Computed values

crystal	space group	method	result
C14H8Br2S2	C2/c	r²SCAN+rVV10	electron density-of-states effective mass 1.2 mₑ; effective density of states in the conduction band at 300 K 3.1e+19 cm^-3; energy separation between the two lowest conduction bands 0.06 eV; m_h* 2.9 mₑ; m_h* (DOS) 2.8 mₑ; hole effective density of states (Nv) at 300 K 1.2e+20 cm^-3
Bi14MoO24	P1	DFT (r2SCAN)	electron density-of-states effective mass 1.7 mₑ; effective density of states in the conduction band at 300 K 5.6e+19 cm^-3; energy separation between the two lowest conduction bands 0.13 eV; m_h* 6.0 mₑ; m_h* (DOS) 6.6 mₑ; hole effective density of states (Nv) at 300 K 4.2e+20 cm^-3
brüggenite (Ca(IO3)2·H2O)	-	DFT (r2SCAN)	electron density-of-states effective mass 5.0 mₑ; effective density of states in the conduction band at 300 K 2.8e+20 cm^-3; energy separation between the two lowest conduction bands 0.00 eV; m_h* 2.8 mₑ; m_h* (DOS) 5.8 mₑ; hole effective density of states (Nv) at 300 K 3.5e+20 cm^-3
Rb3SrCa2Cl9	P-3m1	r²SCAN+rVV10	electron density-of-states effective mass 0.44 mₑ; effective density of states in the conduction band at 300 K 7.4e+18 cm^-3; energy separation between the two lowest conduction bands 0.71 eV; m_h* 2.5 mₑ; m_h* (DOS) 8.9 mₑ; hole effective density of states (Nv) at 300 K 6.6e+20 cm^-3
Ca2Sb2O5	Pnma	DFT (r2SCAN)	electron density-of-states effective mass 1.6 mₑ; effective density of states in the conduction band at 300 K 5.3e+19 cm^-3; energy separation between the two lowest conduction bands 0.00 eV; m_h* 0.62 mₑ; m_h* (DOS) 1.6 mₑ; hole effective density of states (Nv) at 300 K 5e+19 cm^-3
Na2Th(PO4)2	C2/c	DFT (r2SCAN)	electron density-of-states effective mass 35 mₑ; effective density of states in the conduction band at 300 K 5.2e+21 cm^-3; energy separation between the two lowest conduction bands 0.00 eV; m_h* 7.7 mₑ; m_h* (DOS) 5.7 mₑ; hole effective density of states (Nv) at 300 K 3.4e+20 cm^-3
Fe3Se4	I41	DFT (r2SCAN)	electron density-of-states effective mass 3.4 mₑ; effective density of states in the conduction band at 300 K 1.6e+20 cm^-3; separation between the lowest conduction band and the next one of the same spin 0.37 eV; m_h* 3.5 mₑ; m_h* (DOS) 3.8 mₑ; hole effective density of states (Nv) at 300 K 1.9e+20 cm^-3
Ca3Y2UAs6	C2/m	r²SCAN+rVV10	electron density-of-states effective mass 13 mₑ; effective density of states in the conduction band at 300 K 1.1e+21 cm^-3; energy separation between the two lowest conduction bands 0.14 eV; m_h* 1.5 mₑ; m_h* (DOS) 4.3 mₑ; hole effective density of states (Nv) at 300 K 2.2e+20 cm^-3
RbScF4	Cmcm	DFT (r2SCAN)	electron density-of-states effective mass 7.0 mₑ; effective density of states in the conduction band at 300 K 4.6e+20 cm^-3; energy separation between the two lowest conduction bands 0.00 eV; m_h* 5.2 mₑ; m_h* (DOS) 5.7 mₑ; hole effective density of states (Nv) at 300 K 3.4e+20 cm^-3
Fe3O2F2	Pmma	r²SCAN+U	electron density-of-states effective mass 0.42 mₑ; effective density of states in the conduction band at 300 K 6.7e+18 cm^-3; separation between the lowest conduction band and the next one of the same spin 1.03 eV; ΔE from CBM to opposite-spin CBM 0.26 eV; m_h* 16 mₑ; m_h* (DOS) 7.5 mₑ
CuNb13O33	C2/m	DFT (r2SCAN)	electron density-of-states effective mass 1.7 mₑ; effective density of states in the conduction band at 300 K 5.4e+19 cm^-3; energy separation between the two lowest conduction bands 0.13 eV; m_h* 5.2 mₑ; m_h* (DOS) 5.2 mₑ; hole effective density of states (Nv) at 300 K 2.9e+20 cm^-3
Pr2CuO4	Cmce	DFT (r2SCAN)	electron density-of-states effective mass 3.9 mₑ; effective density of states in the conduction band at 300 K 2e+20 cm^-3; separation between the lowest conduction band and the next one of the same spin 2.75 eV; m_h* 1.5 mₑ; m_h* (DOS) 5.4 mₑ; hole effective density of states (Nv) at 300 K 3.1e+20 cm^-3
Ca2RuH6	Fm-3m	DFT (r2SCAN)	electron density-of-states effective mass 1.5 mₑ; effective density of states in the conduction band at 300 K 4.4e+19 cm^-3; energy separation between the two lowest conduction bands 1.28 eV; m_h* 12 mₑ; m_h* (DOS) 37 mₑ; hole effective density of states (Nv) at 300 K 5.6e+21 cm^-3
orthorhombic BaSi2	Pnma	DFT (r2SCAN)	electron density-of-states effective mass 1.2 mₑ; effective density of states in the conduction band at 300 K 3.1e+19 cm^-3; energy separation between the two lowest conduction bands 0.00 eV; m_h* 0.67 mₑ; m_h* (DOS) 1.0 mₑ; hole effective density of states (Nv) at 300 K 2.6e+19 cm^-3
CsIn3Cl8	P-3m1	r²SCAN+rVV10	electron density-of-states effective mass 0.54 mₑ; effective density of states in the conduction band at 300 K 1e+19 cm^-3; energy separation between the two lowest conduction bands 1.10 eV; m_h* 5.5 mₑ; m_h* (DOS) 6.6 mₑ; hole effective density of states (Nv) at 300 K 4.3e+20 cm^-3
K2LiNpSe4	P2/m	r²SCAN+rVV10	electron density-of-states effective mass 5.9 mₑ; effective density of states in the conduction band at 300 K 3.6e+20 cm^-3; separation between the lowest conduction band and the next one of the same spin 0.00 eV; m_h* 3.8 mₑ; m_h* (DOS) 5.6 mₑ; hole effective density of states (Nv) at 300 K 3.4e+20 cm^-3
Tl2PbUBr8	P-1	r²SCAN+U	electron density-of-states effective mass 10 mₑ; effective density of states in the conduction band at 300 K 8.1e+20 cm^-3; separation between the lowest conduction band and the next one of the same spin 0.07 eV; ΔE from CBM to opposite-spin CBM 0.96 eV; m_h* 2.9 mₑ; m_h* (DOS) 3.7 mₑ
CsBaSb	P4/nmm	r²SCAN+rVV10	electron density-of-states effective mass 0.93 mₑ; effective density of states in the conduction band at 300 K 2.2e+19 cm^-3; energy separation between the two lowest conduction bands 0.00 eV; m_h* 1.2 mₑ; m_h* (DOS) 2.4 mₑ; hole effective density of states (Nv) at 300 K 9.6e+19 cm^-3
Rb2(NH3)2C2	C2/m	DFT (r2SCAN)	electron density-of-states effective mass 1.7 mₑ; effective density of states in the conduction band at 300 K 5.7e+19 cm^-3; energy separation between the two lowest conduction bands 0.26 eV; m_h* 14 mₑ; m_h* (DOS) 16 mₑ; hole effective density of states (Nv) at 300 K 1.6e+21 cm^-3
LiNpCl5	C2/c	r²SCAN+rVV10	electron density-of-states effective mass 9.2 mₑ; effective density of states in the conduction band at 300 K 7e+20 cm^-3; separation between the lowest conduction band and the next one of the same spin 0.07 eV; ΔE from CBM to opposite-spin CBM 0.70 eV; m_h* 9.3 mₑ; m_h* (DOS) 4.2 mₑ
β-AlH3	-	DFT (r2SCAN)	electron density-of-states effective mass 2.0 mₑ; effective density of states in the conduction band at 300 K 7.3e+19 cm^-3; energy separation between the two lowest conduction bands 0.00 eV; m_h* 0.80 mₑ; m_h* (DOS) 1.4 mₑ; hole effective density of states (Nv) at 300 K 4.1e+19 cm^-3
CaAgBiS3	P21/m	DFT (r2SCAN)	electron density-of-states effective mass 0.84 mₑ; effective density of states in the conduction band at 300 K 1.9e+19 cm^-3; energy separation between the two lowest conduction bands 0.35 eV; m_h* 1.4 mₑ; m_h* (DOS) 3.6 mₑ; hole effective density of states (Nv) at 300 K 1.7e+20 cm^-3
C15H12BrClN2O3	Cc	r²SCAN+rVV10	electron density-of-states effective mass 3.7 mₑ; effective density of states in the conduction band at 300 K 1.8e+20 cm^-3; energy separation between the two lowest conduction bands 0.00 eV; m_h* 25 mₑ; m_h* (DOS) 17 mₑ; hole effective density of states (Nv) at 300 K 1.8e+21 cm^-3
MgCd2F6	P42/mnm	DFT (r2SCAN)	electron density-of-states effective mass 0.51 mₑ; effective density of states in the conduction band at 300 K 9.1e+18 cm^-3; energy separation between the two lowest conduction bands 1.66 eV; m_h* 3.2 mₑ; m_h* (DOS) 12 mₑ; hole effective density of states (Nv) at 300 K 1.1e+21 cm^-3
Fr2TlScCl6	Fm-3m	r²SCAN+rVV10	electron density-of-states effective mass 10 mₑ; effective density of states in the conduction band at 300 K 8.3e+20 cm^-3; energy separation between the two lowest conduction bands 0.00 eV; m_h* 0.81 mₑ; m_h* (DOS) 1.9 mₑ; hole effective density of states (Nv) at 300 K 6.5e+19 cm^-3
Ga2SbTe4Cl7	P21/c	r²SCAN+rVV10	electron density-of-states effective mass 1.8 mₑ; effective density of states in the conduction band at 300 K 6.2e+19 cm^-3; energy separation between the two lowest conduction bands 0.00 eV; m_h* 1.8 mₑ; m_h* (DOS) 3.3 mₑ; hole effective density of states (Nv) at 300 K 1.5e+20 cm^-3
Li8P2Se	Immm	DFT (r2SCAN)	electron density-of-states effective mass 0.93 mₑ; effective density of states in the conduction band at 300 K 2.2e+19 cm^-3; energy separation between the two lowest conduction bands 0.91 eV; m_h* 0.68 mₑ; m_h* (DOS) 1.4 mₑ; hole effective density of states (Nv) at 300 K 4.1e+19 cm^-3
C10H8N2O7P2Sn3	P-1	r²SCAN+rVV10	electron density-of-states effective mass 3.5 mₑ; effective density of states in the conduction band at 300 K 1.6e+20 cm^-3; energy separation between the two lowest conduction bands 0.02 eV; m_h* 1.7 mₑ; m_h* (DOS) 4.6 mₑ; hole effective density of states (Nv) at 300 K 2.5e+20 cm^-3
Cs2Ni3F8	C2/m	r²SCAN+U	electron density-of-states effective mass 19 mₑ; effective density of states in the conduction band at 300 K 2e+21 cm^-3; separation between the lowest conduction band and the next one of the same spin 0.00 eV; ΔE from CBM to opposite-spin CBM 0.12 eV; m_h* 39 mₑ; m_h* (DOS) 14 mₑ
morinite (NaCa2Al2(PO4)2(OH)F4·2H2O)	-	DFT (r2SCAN)	electron density-of-states effective mass 0.53 mₑ; effective density of states in the conduction band at 300 K 9.5e+18 cm^-3; energy separation between the two lowest conduction bands 1.03 eV; m_h* 6.5 mₑ; m_h* (DOS) 11 mₑ; hole effective density of states (Nv) at 300 K 9.1e+20 cm^-3
LiTaSiO5	P21/c	DFT (r2SCAN)	electron density-of-states effective mass 3.4 mₑ; effective density of states in the conduction band at 300 K 1.6e+20 cm^-3; energy separation between the two lowest conduction bands 0.00 eV; m_h* 3.1 mₑ; m_h* (DOS) 7.0 mₑ; hole effective density of states (Nv) at 300 K 4.6e+20 cm^-3
Rb5Cl2F3	C2/m	r²SCAN+rVV10	electron density-of-states effective mass 0.46 mₑ; effective density of states in the conduction band at 300 K 7.9e+18 cm^-3; energy separation between the two lowest conduction bands 1.80 eV; m_h* 4.1 mₑ; m_h* (DOS) 6.2 mₑ; hole effective density of states (Nv) at 300 K 3.8e+20 cm^-3